With HSE06 hybrid DFT, we obtain for a configurationally random alloy of La0.5Bi1.5O2Te (No. 139) a smallest direct gap among the calculated k-points of 1.97 eV and a theoretical Eg bowing factor of -0.46 eV.